Computed values

We ran DFT (PBEsol) on the band of the O-H stretch of weakly hydrogen-bonded OH bonded to Si and Zr (one mode per cell) at the reacting site after the step Zr-O-H* + HfCl4 → Zr-O-HfCl3* + HCl (earlier: ZrCl4 binds at O-H and loses Cl as HCl, then H2O replaces the grafted group's Cl with OH, releasing HCl (three times)) on α-cristobalite SiO2(101) with 4.9 single silanols per nm² (1.6 nm² cell) (remark: the product may have lower forms) and found that its bond length averaged over the stretching bonds is 0.989 Å.